CrFeSi in F$\bar{4}$3m | SevenNet-0 (machine-learned potential) | K$_0$: 190 GPa
Ti$_2$IrGe$_2$ in P4/mnc | r²SCAN+SOC (remark: doubtful: it includes the strain energy of another functional's geometry) | ΔH$_f$: -0.67 eV atom⁻¹
cinnabar-type cadmium telluride in P3$_1$21, Mn-for-Cd substitution (MnCd), 1-in-12 replacement | B1WC | theoretical largest energy gap near the Fermi level: 0.794 eV | theoretical HOMO-LUMO energy gap ΔE$_{HL}$: 0.794 eV | net spin magnetic moment per cell: 5 μB | largest local magnetic moment (spin contribution): 4.426 μB; vs experiment: undoped CdTe (phase not stated): band gap = 1.44 eV (300 K, direct; zincblende and wurtzite not distinguished)
CeNiZn(10$\bar{1}$0) in P$\bar{6}$2m, 11.9-Å-thick slab | DFT-PBEsol | electron work function: 2.87 eV
SrFe$_2$NAs(1 0 0) in Cmcm, 7.7-Å-thick slab | HSE12s | theoretical E$_{gap}$: 0.00 eV
SrHOBr in C2/m | DD-RSH-CAM | theoretical largest energy gap near the Fermi level: 7.751 eV | theoretical HOMO-LUMO energy gap ΔE$_{HL}$: 7.751 eV
TaPt$_2$SSe$_5$ in Cm, neutral vacant Ta site (VTa), vs. pure elements, 36 atoms/cell | r²SCAN+rVV10 | ΔE$_f$: 2.44 eV
Cs$_4$K$_4$TeSe$_3$ in I4mm | hybrid DFT (HSE06) | theoretical E$_{gap}$: 2.83 eV
WIr$_3$, (100)-cut slab, thickness ≈ 9 Å, indexed as {0001} in the underlying hexagonal cell, Ni substituted for the outermost Ir | DFT (r2SCAN) | electron work function: 4.92 eV
Mn$_2$Rh$_3$Sb(10$\bar{1}$0) in P$\bar{3}$m1, 3.8-Å-thick slab | DFT-PBEsol | theoretical E$_{gap}$: 0.00 eV
SnSTe in Pmc2$_1$ | rev-vdW-DF2 | power reflection coefficient at 589 nm: 41.02 % | n(589 nm): 3.246 | k (589 nm): 1.996 | n(193 nm): 1.139 | k (193 nm): 2.130
AlPS$_2$Se$_2$ in P222, neutral S-on-Se antisite (SSe), cell size N$_{atoms}$ = 24 | DD-r²SCANH | theoretical largest energy gap near the Fermi level: 3.406 eV | theoretical HOMO-LUMO energy gap ΔE$_{HL}$: 3.406 eV
In$_4$AlSb$_5$(1 0 0) in I$\bar{4}$m2, 6.9-Å-thick slab | BEEF-vdW | CBM depth below vacuum: 4.59 eV
Mn$_4$Al$_3$, (001)-cut slab, thickness ≈ 10 Å, indexed as {100} in the underlying cubic cell, In substituted for the outermost Al | TASK (remark: doubtful) | electron work function: 3.86 eV
Ti$_5$Ru(10$\bar{1}$0) in P6$_3$/mmc, 9.4-Å-thick slab | DFT-PBEsol | surface energy σ: 1.81 J m⁻²
Y$_2$Sc$_5$InN$_8$ in R3m, neutral vacant Sc site (VSc) (site 2 of 5), cell size N$_{atoms}$ = 48 | DFT (r2SCAN) | average outward relaxation of the first-neighbor shell around the defect: 0.168 angstrom | largest host-atom relaxation distance: 0.176 angstrom
La6Sn2NO in Fm-3m | rVV10 | density of states N(E) averaged over approximately E$_F$ ± 0.4 eV: 0.803 states/eV per atom
MgCd$_3$Se$_4$ in P$\bar{4}$3m, As-for-Se substitution (AsSe), 1-in-16 replacement | vdW-DF-cx (remark: doubtful: it includes the strain energy of another functional's geometry) | substitution energy: 2.33 eV
MgAg$_3$ZnGa(1 0 0) in P2$_1$/m, 22.2-Å-thick slab | r²SCAN+SOC (remark: doubtful: it includes the strain energy of another functional's geometry) | surface energy σ: 1.01 J m⁻²
BaIrPdO$_6$(11$\bar{2}$0) in P312, 5.2-Å-thick slab | DFT (r2SCAN) (remark: doubtful) | CBM depth below vacuum: 5.89 eV
V$_6$Cr$_7$ in R$\bar{3}$m, Zr-for-vanadium substitution (Zr$_\text{V}$) (15-fold site), 1-in-24 replacement | DFT (r2SCAN) | density of states N(E) averaged over approximately E$_F$ ± 0.4 eV: 0.978 states/eV per atom
La$_5$AgTe$_8$ in I$\bar{4}$, neutral Ag-on-Te antisite (AgTe) (site 1 of 2), cell size N$_{atoms}$ = 28 | vdW-DF3-opt2 | theoretical largest energy gap near the Fermi level: 0.752 eV | theoretical HOMO-LUMO energy gap ΔE$_{HL}$: 0.000 eV
NbRhAl2 in P4/mmm, (110) surface, 8.3 Å film | r²SCAN+D3(BJ)-ATM | surface energy σ: 2.28 J m⁻²
KTlPb2Br6 in R3, Te substituting for Br (site 1 of 2), 1 in 18 | r²SCAN+rVV10 | net spin magnetic moment per cell: 1 μB | largest local magnetic moment (spin contribution): 0.524 μB